According to rVV10, Ge1 Se3 Ti1 (R3̄, rhombohedral) has a near-Fermi-level density of states (DOS, window half-width ≈ 0.2 eV) of 0.581 states/eV per atom, a spin polarization near the Fermi level of 47.45 % and a largest on-site spin moment of 0.244 μB.
According to SevenNet-0 (machine-learned potential), a bismuth-for-tin substitution in Mg7 Sn1 (I4/mmm, tetragonal) (on 1 of 9 sublattice sites) has an energy of substitution of 0.15 eV.
At the DFT-r2SCAN level, a (112̄0) slab of Co1 Pt1 (R3m, rhombohedral) (6.7 Å thick layer) shows a net magnetic moment μ of 1.20 Bohr magnetons per atom.
According to HISS, Pd8 Pt4 Sc15 Ta1 Zn4 (R3m, rhombohedral) has a near-Fermi-level density of states (DOS, window half-width ≈ 0.4 eV) of 0.491 states/eV per atom.
In experiments on MgO (Fm-3m), the ionisation energy is 6.7 eV (MIES). At the DFT-HSE06 level, a (112̄0) slab of magnesium oxide (P6₃mc, hexagonal) (4.9 Å thick layer) shows an ionization energy of 6.29 eV.
According to EV93, CaYRh2 (P4/mmm) has a near-Fermi-level density of states (DOS, window half-width ≈ 0.4 eV) of 0.424 states/eV per atom.
At the DFT-r2SCAN level, a neutral phosphorus monovacancy (9-fold site) in Ni6 P4 Sc1 (P6̄m2, hexagonal) (33-atom supercell, elemental reference states) shows a defect formation enthalpy ΔH_f of 2.33 eV.
According to MVS, a neutral tantalum monovacancy (next to 6 Ru and 8 Ta) in Ru1 Ta2 (Cmcm, orthorhombic) (supercell size: 36 atoms) has a near-Fermi-level density of states (DOS, window half-width ≈ 0.4 eV) of 0.566 states/eV per atom.
At the DFT-r2SCAN level, Sc3Au3ZnSn2 (Amm2) shows an average volume per atom of 19.9 Å³/atom.
At the rVV10 level, ZrGeSSe3 (Cmc21) shows a hole conductivity effective mass (directional harmonic mean) of 0.510 mₑ, a G_Hill of 18.08 GPa, an isotropic Young's modulus in the Voigt–Reuss–Hill (VRH) scheme of 45.37 GPa and a ν_H of 0.254.
According to HSE12, the (010) surface of Rb2Se5 (C2/m) (12.7 Å film) has a CBM depth below vacuum of 2.92 eV.
According to r2SCAN+SOC, a tungsten-for-tin substitution in A15 Mo₃Sn (on 1 of 8 sublattice sites) has an energy of substitution of 0.56 eV.
According to DFT-r2SCAN, a neutral tantalum-on-aluminum antisite defect (next to 5 Al, 8 Fe and 1 Ta) in Al3 Fe4 Ta1 (P4/mmm, tetragonal) (supercell size: 32 atoms) (remark: doubtful: the cells may be in different spin or electronic states, so their differences needn't come from the stated change) has a near-Fermi-level density of states (DOS, window half-width ≈ 0.4 eV) of 0.590 states/eV per atom, a spin polarization near the Fermi level of -31.82 % and a total spin moment per cell of 13.6 μB.
According to HISS, the (110) surface of RuCoCuAl (F-43m) (4.1 Å film) has a net magnetic moment μ of 0.87 Bohr magnetons per atom.
According to DFT-HSE06, a (110) slab of Mn1 Nb1 Ru1 Ti1 (F4̄3m, cubic) (8.6 Å thick layer) (remark: doubtful: a missing or small moment may come from starting with too little spin, or none) has a workfunction of 4.60 eV.
At the DFT-PBEsol level, GdCuCd (P-62m) shows a near-Fermi-level density of states (DOS, window half-width ≈ 0.2 eV) of 0.813 states/eV per atom, a spin polarization near the Fermi level of -2.89 % and a largest on-site spin moment of 7.024 μB.
At the DFT-PBEsol level, the (100) surface of SrIrCoSi2 (I-4m2) (8.0 Å film) shows a near-Fermi-level density of states (DOS, window half-width ≈ 0.2 eV) of 0.514 states/eV per atom.
At the DFT-PBEsol level, neutral lithium in an interstitial position in ordered Si₀.₅Sn₀.₅ (Fmmm, orthorhombic) (supercell size: 48 atoms) shows a near-Fermi-level density of states (DOS, window half-width ≈ 0.4 eV) of 0.213 states/eV per atom.
According to DFT-HSE06, the (11-20) surface of Ir2CoPt (R3m) (5.4 Å film) has a near-Fermi-level density of states (DOS, window half-width ≈ 0.2 eV) of 0.474 states/eV per atom, a spin polarization near the Fermi level of -14.01 % and a largest on-site spin moment of 2.419 μB.
According to optPBE-vdW, a sulfur-for-oxygen substitution (site 1 of 2) in Mg3 O6 W1 (R3̄, rhombohedral) (8.33% S doping) has a calculated largest gap near E_F of 2.580 eV and a calculated gap between the highest occupied and lowest unoccupied levels of 2.580 eV.
At the DFT-r2SCAN level, the (0001) surface of Ca4Pd2Au (R-3m) (8.1 Å film) shows a mean nearest-neighbour (NN) spacing of 3.016 angstrom, a slab thickness d between the centres of the outermost atoms of 6.193 angstrom and a minimum nearest-neighbour distance of 2.965 angstrom.
At the HSE06+D3 level, a sheet of TiSn3S3Se5 (Pm) (1 layer) shows a calculated lowest direct band-gap energy E_dir of 1.032 eV.
At the mBEEF level, a (110) slab of Ag3 Ba1 Sb2 (C2/m, monoclinic) (13.2 Å thick layer) shows a workfunction of 3.54 eV.
At the DFT (LDA) level, Ag1 In7 (P6̄m2, hexagonal) shows an E_form of 0.06 eV/atom.